First-principles data

| formula | space group | theory | heat of formation [eV per atom] |
|---|---|---|---|
| Au₃Pd₄Ta | I4/mmm, No. 139 | DFT (PBEsol) | -0.3 |